According to HSE06, an O vacancy with added 2 F near the interface of Al2O3 on Ga-terminated GaAs(001) (0.1 Å into the amorphous Al2O3 from interface 1, the upper cation-terminated (001) face of GaAs against Al2O3) (remark: one site in one model) has a net spin moment, q = 0 of 0.00 μB.

According to ωB97M-V/SMD//B3LYP-D4 with 12 explicit outer waters, [Rh(NH3)3(H2O)3]3+ in water (singlet state, octahedral geometry) has an intrinsic atomic orbital charge summed over the explicit outer waters of 0.60 e.

At the HSE06 level, interstitial H near the interface of HfO2/SiO2 on Si0.75Ge0.25(001) strained to Si (0.6 Å into the amorphous SiO2 from interface 4, the lower (001) face of Si0.75Ge0.25 against SiO2, bonded to 2 Si at charge +1, bonded to 1 Si at charge -1) (remark: one site in one model; this method missed its lab check) shows a (0/-1) charge transition level above the VBM of Si0.75Ge0.25 of 0.58 eV, a depth of the (0/-1) level below the Si0.75Ge0.25 conduction band minimum of 0.33 eV and an energy from the 0/-1 transition level up to the amorphous HfO2 CBM of 1.47 eV.

At the RPBE on rescaled rev-vdW-DF2 geometries level, one silver atom incorporated on the silicon sublattice of ScSi at 2.1 Å below the scandium-terminated (010) face (axes c < a < b) (remark: the same calculation in rev-vdW-DF2 missed its lab check on pure metals) shows an energy to replace one silicon atom with silver using the elemental solids as reservoirs of 1.53 eV and a solute segregation energy (zero at the corresponding site 5.4 Å deep, negative where this site is more stable) of -0.17 eV.

According to HSE06-D3(BJ)//r2SCAN+rVV10, the reaction Al(Me2amd)3* → Al vacancy + Al(Me2amd)3(g) (Me2amd = N,N'-dimethylacetamidinate) at a top Al atom (originally bonded to 6 F) on α-AlF3(01-12) at its sixfold site (1.92 nm² cell) (remark: not checked against measurements; a state may be metastable) has a ΔE_des of the etch product of 4.05 eV.

At the RPBE//rev-vdW-DF2 level, the reaction cyclo[CH2CH2CH2CH2CH2]* → cyclo[CH2CH2CH2CH2CH]* + H* on Co/Si-terminated CoSi2(110) (remark: not checked against measurements) shows a reaction energy at infinite separation of the adsorbed species of 0.46 eV.

According to r2SCAN with half a core hole, an O atom (neighbours Ga at 1.85 Å (which has 4 O), In at 2.08 Å (4 O), In at 2.16 Å (6 O)) in a-InGaO (In:Ga = 2:1) (pristine structure from quench run 6, 1 eV line broadening, absolute energy scale set by the measured peak of ZnO) (remark: such values missed their lab check; a learned potential made the glass) has a photon energy at which the O K-edge absorption cross section first reaches 0.25 Mb of 531.84 eV, an O K-edge XAS centroid (528–548 eV) of 538.46 eV, a X-ray absorption peak energy E_p (O K edge, 1st of 2 peaks) of 536.4 eV and an O K-edge XAS peak position (peak 2 of 2) of 538.4 eV.

At the one-shot HSE06 on r2SCAN+rVV10 orbitals and geometries level, a free-standing (001) film of 6 cation layers cut from tetragonal (P42/nmc) Hf0.5Zr0.5O2 (indexed on a 3.6 × 3.6 × 5.2 Å cell, Hf and Zr in alternate planes, with 4 H2O taken up on each face per 26 Å² cell) (remark: not checked against measurements; it may have no barrier to the lower form; only metastable) shows a ΔE vs. bulk m-phase (P21/c) and free H2O at 0 K of 3.0 meV per cation.

According to r2SCAN with HSE06 band edges, bismuth replacing aluminum in monoclinic ordered Ga0.125Al0.875N [Cm] (ordered alloy, Wyckoff position 4b, coordinated by 4 N at an average distance of 1.89 Å) (remark: spin-orbit coupling matters here, and is left out; a charge may not be stable; the host's gap may be too narrow) has a (2-/-) thermodynamic transition level above the valence band edge of 5.13 eV and a (2-/-) thermodynamic transition level below the conduction band edge of 0.10 eV.

At the r2SCAN+rVV10//rev-vdW-DF2 level, the reaction HCOOH* → COOH* + H* on Ir(211) precovered with 12.8 F per nm² (1.09 nm² cell) (remark: the same calculation in rev-vdW-DF2 missed its lab check on clean surfaces' barriers; the layer rearranges into a higher form than its reference, and a lower one may exist) shows an activation barrier relative to the adsorbed reactant of 1.17 eV and a reverse E_a relative to isolated adsorbed products of 1.12 eV.

At the HSE06-D3(BJ)//r2SCAN+rVV10 level, the reaction Sn* + 4 F* + 4 NH3(g) → Sn vacancy + Sn(NH2)4(g) + 4 HF(g) at a top Sn atom (originally bonded to 6 F) on SnF4(001) (1.65 nm² cell) (remark: r2SCAN+rVV10 missed its lab check on which materials etch) shows an overall ΔE per removed atom of 5.95 eV.

According to ωB97M-V/SMD//B3LYP-D4, the Si(SiH3)2(OH)-H cluster (silicon model) with its Si-H bond oxidized by H2O2 and F⁻ in aqueous solution (stepwise oxidation mechanism, with 3 additional explicit waters, etchant as a preformed complex at 1 M) (remark: this method missed its lab check; in ωB97M-V/SMD it lies below a neighboring minimum, so is no barrier from that side) has an activation free energy ΔG‡ from the isolated reactants to TS1 at 25 °C (H transfer with formation of the Si-O bond) of 40.3 kJ/mol.

At the LDA on r2SCAN+rVV10 geometries level, a polar Pca2_1 Hf0.5Zr0.5O2(001) slab between the O faces of two RuO2(100) electrodes shorted together (8 cation planes thick, ordered alloy, rutile RuO2 strained to fit the film, abrupt single-domain model, polarization counted from cubic fluorite, with 1 O added for each outermost cation at its top interface, polarized toward the top interface) (remark: the same calculation in HSE06 missed its lab check; carriers spilled into the film in r2SCAN+rVV10, so barriers and fields reflect a pinned band edge, not the interface) shows an electron barrier height for polarization directed away from the interface of 3.10 eV, an electron Schottky barrier height with polarization pointing toward the interface of 4.52 eV, a hole Schottky barrier height with polarization pointing away from the interface of 0.95 eV and a hole barrier Φ_h at the interface with positive bound polarization charge of -0.47 eV.

According to HSE06, interstitial Ta in alpha-Al2O3 [R-3c] (charge +1, spin 1, about S6 symmetry, nucleus: Ta with 6 O at 2.15 Å and 2 Al at 2.30 Å, part of the defect and with the most spin) (remark: transition-metal guests' couplings missed their lab check; much of the isotropic part may be the PAW potential's error; the PAW potential made test molecules' isotropic parts too large; the orbital term is left out, and may be large; the isotropic part lacks core polarization; in a test radical the isotropic part was over 25% off the all-electron value) has a principal ¹⁸¹Ta HFCC (lowest in magnitude) of -495 MHz, a tantalum-181 hyperfine A-tensor principal value of intermediate magnitude of -495 MHz and a principal ¹⁸¹Ta hyperfine coupling constant (largest in magnitude) of -543 MHz.

According to HSE06 on r2SCAN geometries, an O atom (bonded to 1 Ga and 3 Zn; 3.75 Å from the defect) at interstitial H (charge -1; as a hydroxyl; nearest metals Zn at 2.5 Å, Zn at 2.6 Å, Ga at 2.7 Å, Zn at 2.7 Å and Ga at 2.7 Å) in a-GaZnO (Ga:Zn = 1:2) (remark: such values missed their lab check; a learned potential made the glass; metals trap two of the electrons, and in HSE06 such forms are almost never as stable as charge +1; includes a lasting rearrangement of the glass) has a ¹⁷O NMR quadrupolar coupling parameter C_Q of 1.13 MHz.

At the r2SCAN level, sodium replacing gallium in wurtzite GaN (charge -2, C3v symmetry, local vibrational mode: the 2nd highest of 7, mostly of atoms other than the defect's Na) (remark: may lie within the host's longitudinal optical band) shows a kinetic energy distribution (KED) fraction for the most strongly contributing of 3 N atoms located 2.19 Å from the defect Na of 0.31, a kinetic energy distribution (KED) fraction for the 2nd most contributing of 3 N atoms located 2.19 Å from the defect Na of 0.23 and a kinetic energy distribution (KED) fraction for the 3rd most contributing of 3 N atoms located 2.19 Å from the defect Na of 0.22.